With DFT-PBEsol, we obtain for the (010) surface of FeNb2O6 (C2/m) (5.6 Å film) a surface energy σ of 0.9 J m-2. With DFT (r2SCAN), we obtain for the (11-20) facet of PdPtGe (P3m1) (8.1 Å slab) a surface energy σ of 1.5 J m-2. Calculations on the (1 0 0) facet of AgInBi (Immm) (6.2 Å slab) with PET-OMat-S (machine-learned potential) yield a surface energy σ of 0.4 J m-2. Calculations on the (0001) facet of TiCo3 (P63/mmc) (6.2 Å slab) with MEAM (force field) yield a surface energy σ of 2.5 J m-2.